Simulation summary

formula; space group; system; theory; bond angle θ(Si-O-Si) [deg]
diamond cubic Si; Fd-3m; interstitial F next to interstitial O, charge +1, C1 but nearly Cs symmetry, atom: the defect's O, with 2 Si as neighbours; r2SCAN; 134